DFT results

At the PBEsol+D3(BJ) level, NaGeO6I (space group P312, #149) shows a ΔEf of -1.24 eV/atom.
According to AM05, wolframite-type NiWO4 (remark: not the ground state; doubtful: it includes the strain energy of another functional's geometry) has a ΔEf of -1.55 eV/atom. Experiment gives NiWO4 (P2/c) a formation enthalpy of -1128 kJ/mol (298 K).
At the SCAN+rVV10 level, LiZnSn (space group F-43m, #216) shows a ΔEf of -0.02 eV/atom.
At the PBEsol level, CsRb2TcO4 (space group I-4, #82) (remark: doubtful: two programs disagree under PBEsol) shows a ΔEf of -1.56 eV/atom.